Computed values

Crystal  Space group  System  Method  Remark  Result
trigonal H1 Mo3 N3(0001) surface  P-3m1  -  RPBE  -  E$_{ad}$ of H using RPBE -1.07 eV; ΔE$_{ads}$(OH) at the RPBE level 1.09 eV; H adsorption energy minus OH adsorption energy (RPBE) -2.16 eV
tetragonal As2 Hg1 Sn1(100) surface  I-42d  -  RPBE  relaxed again to a volume 9% larger than its try's  E$_{ad}$ of H using RPBE 0.18 eV
tetragonal Cu1 Ga1 Pd2(111) surface  P4/mmm  slab: large  RPBE  -  E$_{ad}$ of H using RPBE -0.31 eV; E$_{ad}$ of S using RPBE -0.82 eV; RPBE adsorption energy of H relative to that of S 0.50 eV
hexagonal Ge1 In2 Ni3(0001) surface  P6/mmm  slab: large  RPBE  -  E$_{ad}$ of H using RPBE -0.50 eV; E$_{ad}$ of Cl using RPBE -0.60 eV; RPBE adsorption energy of H relative to that of Cl 0.09 eV
monoclinic Ga5 Os2 Si1(201) surface  C2/m  slab: large  RPBE  -  E$_{ad}$ of H using RPBE -0.69 eV; E$_{ad}$ of S using RPBE -1.13 eV; RPBE adsorption energy of H relative to that of S 0.44 eV
monoclinic Au3 Mo7 Pd1 Ta1(001) surface  C2/m  slab: large  RPBE  -  E$_{ad}$ of H using RPBE 0.24 eV; ΔE$_{ads}$(CO) at the RPBE level -0.61 eV; H adsorption energy minus CO adsorption energy (RPBE) 0.85 eV
ScHf2Ti6N9  R-3m  (01-18) surface  RPBE  -  E$_{ad}$ of H using RPBE -0.86 eV
trigonal Ga2 N3 Ti4(0001) surface  P-3m1  slab: large  RPBE  -  E$_{ad}$ of H using RPBE -0.26 eV
orthorhombic Co5 Si3(041) surface  Pbam  slab: large  RPBE  -  E$_{ad}$ of H using RPBE -0.61 eV
Heusler LiNi$_2$Ge(110) surface  Fm-3m  -  RPBE  -  E$_{ad}$ of H using RPBE -0.66 eV; ΔE$_{ads}$(OH) at the RPBE level -0.63 eV; H adsorption energy minus OH adsorption energy (RPBE) -0.03 eV
tetragonal As1 Hf1 Si1(001) surface  P4/nmm  slab: large  RPBE  -  E$_{ad}$ of H using RPBE -0.22 eV; ΔE$_{ads}$(OH) at the RPBE level 0.33 eV; H adsorption energy minus OH adsorption energy (RPBE) -0.55 eV
hexagonal Ni2 Si3(0001) surface  P6$_3$/mmc  slab: large  RPBE  -  E$_{ad}$ of H using RPBE -0.24 eV; ΔE$_{ads}$(CO) at the RPBE level -0.35 eV; H adsorption energy minus CO adsorption energy (RPBE) 0.10 eV
cubic C4 Hf3 Ta1(100) surface  Pm-3m  slab: large  RPBE  -  E$_{ad}$ of H using RPBE -0.12 eV
tetragonal Ba1 K1 Nb4 O9 Ta1(001) surface  P4mm  slab: large  RPBE  -  E$_{ad}$ of H using RPBE -0.09 eV; E$_{ad}$ of S using RPBE -1.05 eV; RPBE adsorption energy of H relative to that of S 0.96 eV
monoclinic Mg9 Pd3 Sr1(010) surface  C2/m  -  RPBE  -  E$_{ad}$ of H using RPBE -0.20 eV; ΔE$_{ads}$(CO) at the RPBE level -0.86 eV; H adsorption energy minus CO adsorption energy (RPBE) 0.66 eV
orthorhombic As4 In1 Pr5(010) surface  Cmcm  -  RPBE  -  E$_{ad}$ of H using RPBE -0.28 eV